DFT results

compound & system & functional & remark & lower bound on log10 of the ratio of uptake rates, W(110) to SiO$_2$, at 150 °C & upper end of the range of log10(rate on W(110) / rate on SiO$_2$) for uptake at 150 °C \\
\hline
clean W(110) vs. amorphous SiO$_2$ with 4.1 OH/nm² & initial uptake of Hf(NO3)4 with no inhibitor, under 10 Pa of precursor & transition-state theory on optB88-vdW//r2SCAN+rVV10 (no better than guessing on published processes) & r2SCAN+rVV10 missed its lab check on sticking probabilities; first steps on ideal surfaces, not a film's selectivity; one patch of a glass that a learned potential made; the limits are for a further step that takes 1 s or no time; the slab has a lower form; this approach missed its lab check on selectivity; uptake on W(110) may be too high & 0.0 & 1.5 \\